Calculated properties

crystal	system	functional	Mg-O distance to the leaving ligand in the reactant [Å]	total Wiberg-Mayer bond order to the leaving ligand	relaxed force constant of the bond that breaks [N/m]	Bader charge on the leaving ligand in the reactant [e]	electronic dissociation energy to unrelaxed fragments [kJ/mol]
gas-phase reaction Mg(OSiMe3)2 → Mg(OSiMe3) + OSiMe3	-	PBE0-D3(BJ)	1.780	0.30	343	-0.88	468
gas-phase reaction MgCp(OiPr) → MgCp + OiPr	-	PBE0-D3(BJ)	1.770	0.34	291	-0.89	391
gas-phase reaction Mg(acac)2(OMe2) → Mg(acac)2 + Me2O	acac: acetylacetonato	PBE0-D3(BJ)	2.124	0.10	57	0.01	91